ZnGeAs2 in R3m, (11-20) surface, 6.0 Å film; PBEsol; density of states within about 0.2 eV of the Fermi level: 0.396 states/eV per atom
tetragonal WZrTe$_8$ (1 0 0) surface in No. 89, 13.0 Å film; PBEsol; mean distance to the nearest neighbour: 2.837 Å; distance between the film's outermost nuclei: 10.61 Å; shortest distance between two atoms: 2.800 Å